Crystal; Space group; Case; Functional; Result
GeS; Imma, No. 74; at a pressure of 3 GPa; rev-vdW-DF2; density of states within about 0.2 eV of the Fermi level 0.060 states/eV per atom
Ge3Si4C3; Cm, No. 8; (100) biaxial strain, ε = +0.5%; HSE06 hybrid DFT; "density of states within about 0.2 eV of the Fermi level 0.075 states/eV per atom; energy relative to the unstrained cell 0.570 meV/atom; mean in-plane stress, positive in tension 1.139 GPa"
PdPt5; C2/m; -2.25% uniaxial strain along [010]; r2SCAN meta-GGA; "density of states within about 0.2 eV of the Fermi level 1.686 states/eV per atom; energy relative to the unstrained cell 5.570 meV/atom; uniaxial stress, positive in tension -5.877 GPa"
hexagonal Ni3In; -; at a pressure of 16 GPa; r²SCAN+rVV10; "density of states within about 0.2 eV of the Fermi level 0.806 states/eV per atom; spin polarisation near the Fermi level -64.01 %; largest spin moment on one atom 0.305 μB"